When the initial uptake of HfCl4 after the inhibitor acetic acid (100 Pa; a layer with a one-molecule gap in each cell wherever it stays, which leaves SiOCH with none) on pristine Cu(111) against a methylated amorphous SiO₂ model of SiOCH bearing 2.8 Si-CH₃ and 1.4 OH groups per nm² (gas-phase precursor at a pressure of 10 Pa) is calculated with transition-state theory on optB88-vdW//r2SCAN+rVV10 (no better than guessing on published processes) (remark: r2SCAN+rVV10 missed its lab check on sticking probabilities; first steps on ideal surfaces, not a film's selectivity; one patch of a glass that a learned potential made; the slab may have a lower form; this approach missed its lab check on selectivity; uptake on Cu(111) is rough), the log10 of the uptake rate on Cu(111) over that on SiOCH (150 °C) is 0.1 and the log10 of the uptake rate on Cu(111) over that on SiOCH (250 °C) is 0.6.